r2SCAN predicts that Fe4Te5 [P2/c] has a magnetization M of 0.00 μB per atom.

HSEsol gives monoclinic O11Sc2Si4 [C2/c] a mean atomic volume of 11.1 Å³ per atom.